Simulation summary

compound  space group  case  functional  remark  overall ΔE per removed atom [eV]
bulk SnF4  I4/mmm  etch reaction SnF4(s) + 2 NH3(g) → SnF4(NH3)2(g)  RPBE//r2SCAN+rVV10  only r2SCAN+rVV10 has a lab check's verdict  -1.36
bulk solid ScF3  Pm-3m  etch reaction ScF3(s) + 2 iPrOH(g) → ScF(OiPr)2(g) + 2 HF(g)  HSE06-D3(BJ)//r2SCAN+rVV10  only r2SCAN+rVV10 has a lab check's verdict  4.61
α-AlF3(01-12) with one extra AlF3 formula unit  -  reaction Al* + 3 F* + Hdmae(g) → AlF2(dmae)(g) + HF(g) (dmae = 2-dimethylaminoethoxide) at the added Al atom (originally bonded to 5 F), periodic surface cell, 1.92 nm² in area  RPBE//r2SCAN+rVV10  r2SCAN+rVV10 missed its lab check on which materials etch  1.30
α-PdCl2 (110)  -  reaction Pd* + 2 Cl* + HI(g) → Pd vacancy + PdClI(g) + HCl(g) at a top Pd atom (originally bonded to 4 Cl), periodic surface cell, 1.55 nm² in area  HSE06-D3(BJ)//r2SCAN+rVV10  r2SCAN+rVV10 missed its lab check on which materials etch; another spin state is close in energy  5.05